HSE06-D3(BJ)//r2SCAN+rVV10 run on β-Si3N4(0001) with 6.0 NH2 and 6.0 NH per nm², reaction N-SiH(NH2)2* + NH3 → N-Si(NH2)3* + H2 (co-reactant's ligand exchange; following N-H* + SiH2Cl2 → N-SiH2Cl* + HCl and then N-SiH2Cl* + NH3 → N-SiH2(NH2)* + HCl and then N-SiH2(NH2)* + NH3 → N-SiH(NH2)2* + H2; the grafted Si is bonded to one NH of the surface), 1.50 nm² cell (remark: r2SCAN+rVV10 missed its lab check on barriers; a higher saddle may lie on the way) finished: activation barrier (from the adsorbed state) = 1.66 eV, transition-state energy (relative to the separated reactants) = 1.29 eV, reverse barrier (from the adsorbed products) = 1.79 eV
HSE06-D3(BJ)//r2SCAN+rVV10 run on α-cristobalite SiO2(101) at a hydroxyl coverage of 4.9 nm⁻² (one OH per silanol Si), reaction O-TaCl2(OH)2* + H2O → O-TaCl(OH)3* + HCl (co-reactant's ligand exchange; following O-H* + TaCl5 → O-TaCl4* + HCl and then O-TaCl4* + H2O → O-TaCl3(OH)* + HCl and then O-TaCl3(OH)* + H2O → O-TaCl2(OH)2* + HCl; the grafted Ta is bonded to one O and one OH of the surface), 1.63 nm² cell (remark: r2SCAN+rVV10 missed its lab check on barriers; the saddle may be that of another motion) finished: activation barrier (from the adsorbed state) = 0.85 eV, transition-state energy (relative to the separated reactants) = 0.04 eV, reverse barrier (from the adsorbed products) = 0.04 eV, overall barrier (largest rise from any state to a later one, desorption included) = 1.37 eV
RPBE//r2SCAN+rVV10 run on H-Ge(110) surface with each top Ge atom singly terminated, etch step (*Ge)(*GeH)2GeCl + HCl(g) → (*GeH)2GeCl2 + *GeH (HCl breaking the Ge-Ge back bond), 1.36 nm² cell (remark: r2SCAN+rVV10 missed its lab check on barriers) finished: activation barrier (from the adsorbed state) = 1.93 eV, transition-state energy (relative to the separated reactants) = 1.95 eV, reverse barrier = 1.78 eV